Calculated properties

HSE06 on r2SCAN geometries predicts that an H atom (neighbours Ga at 1.63 Å (which has 3 O), Ga at 1.79 Å (4 O); nearest O at 2.41 and 2.48 Å) at an O vacancy holding one H (charge -1; as H on metal; the missing O was bonded to 2 Ga and 1 Zn; nearest metals Ga at 1.7 Å, Ga at 1.9 Å, Zn at 2.4 Å, Ga at 2.6 Å and Ga at 3.7 Å) in amorphous oxide with a metal composition of In:Ga:Zn = 2:1:1 (remark: such values missed their lab check, which had only other elements; a learned potential made the glass; the structure isn't a minimum in HSE06; metals trap two of the electrons, and in HSE06 such forms are almost never as stable as charge +1) has a ²H NMR quadrupolar coupling parameter C_Q of 0.096 MHz and an electric-field-gradient (EFG) asymmetry η of 0.07. r2SCAN+rVV10 predicts that the reaction CH3* + H* → CH4(g) (recombinative desorption) at two bonded surface atoms (Ga-CH3 and As-H) on otherwise clean GaAs(111)A-2×2 (A = 1.66 nm² per surface cell) has a ZPVE correction to the activation barrier of -0.07 eV and a ΔE_ZPE of the reaction, with the products at infinite separation of 0.04 eV. r2SCAN+rVV10 predicts that a vacuum-separated ZrO2 (001) slab containing 6 cation layers and constructed from the monoclinic structure (space group P21/c) (surface loading of 4 H2O for every 27 Å² of each face) (remark: this method missed its lab check) has a γ_surf (mean of both faces, relative to the crystal and free H2O at 0 K) of -1.04 J/m² and a mean H2O uptake energy per molecule, relative to the adsorbate-free film (negative if downhill) of -1.200 eV. scalar-relativistic LDA predicts that the W + Hg system (two neutral atoms in free space) (lowest electronic state found, relative to the separated-atom limit) (remark: not checked against measurements; lacks spin-orbit coupling, which matters here) has an interaction energy ΔE_int at 1.2 Å of 130.1 eV, an interaction energy ΔE_int at 1.3 Å of 84.45 eV, an interaction energy ΔE_int at 1.4 Å of 55.47 eV, an interaction energy ΔE_int at 1.5 Å of 36.50 eV, an interaction energy ΔE_int at 1.6 Å of 23.87 eV and an interaction energy ΔE_int at 1.8 Å of 9.920 eV. DFT (LDA) predicts that a bilayer of α-In2Se3 (fourfold side up) on α-In2Se3 (fourfold side down) in AbBcA BaCcB stacking (under a vertical pressure of 0.5 GPa, sites lettered from the bottom, anions in capitals) (remark: not checked against measurements; a layer's own planes slip at some shifts, so it may keep its form only by symmetry) has a VBM relative to the vacuum level above of -5.050 eV and an E_CBM w.r.t. the vacuum above the top surface of -4.620 eV. DFT-HSE06 predicts that the Cl_i defect in beta-SiC has a shortest Cl–C separation, defect charge +1 of 1.66 Å and a shortest Cl–C separation, defect charge 0 of 1.67 Å. CCSD(T)//ωB97X-D3(BJ) predicts that TiHCl2⁻ formation by electron attachment to gas-phase TiH2Cl2 with loss of a neutral hydrogen atom (remark: not checked against measurements; some of this molecule's thresholds have a large triples correction) has an E_th (thermochemical, 0 K) of 0.61 eV. DFT-r2SCAN predicts that a free-standing [100] nanowire (d = 0.81 nm) of NbAs (I41md) (10 atoms per unit cell, composition Nb5As5) has a mean relative bond-length change Δd/d_0 on relaxing the ideal bulk-truncated structure of 0.6 % and a maximum transverse internuclear separation d_max in the wire of 7.8 Å. DFT-r2SCAN gives N on O's site in amorphous InGaZnO4 (cooled at 270 K/ps) (charge +1, as N bonded to an O, with O bonded to Zn at 2.02 Å, In at 2.39 Å, and N bonded to Ga at 1.89 Å, Ga at 2.04 Å, In at 2.21 Å) (remark: a learned potential made the glass) an O-N bond length of 1.521 Å, a largest harmonic vibrational wavenumber with only the defect atoms free to move of 754 cm^-1, a Bader charge on that O atom of -0.86 e and a Bader charge on that N atom of -0.92 e. DFT-HSE06 gives the B_Ge defect in α-quartz GeO2 (charge 0, spin 1/2, about C1 symmetry, nucleus: Ge with 4 O at 1.74 Å, 4.43 Å from the atom with the most spin) a germanium-73 quadrupole coupling constant (QCC) of 8.97 MHz, an EFG asymmetry (V_xx − V_yy)/V_zz of 0.72 and a site spin magnetisation (Voronoi-cell integration) of 0.000 electrons. DFT-HSE06 predicts that the V_O defect in cubic Y2O3 (Ia-3) (net magnetization 1 μB (q = +1), 0 μB (q = 0)) (remark: such values missed their lab check) has a luminescence band width at 0 K for capture of an electron by the defect with charge +1 of 0.46 eV. r2SCAN+rVV10 predicts that the band of the O-H stretch of hydrogen-bonded OH bonded to two Hf (the lower in wavenumber of 2 such; one mode per cell) at the reacting site after the step O-H* + SiMe3(NMe2) → O-SiMe3* + HNMe2 on hydroxylated (001)-oriented monoclinic HfO2 surface with 7.6 × 10¹⁴ bridging OH/cm² (in-plane cell area of 1.1 nm²) (remark: not checked against measurements; the product may have lower forms) has an integrated IR absorption intensity per cell, polarised along the surface normal of 5.3 km/mol.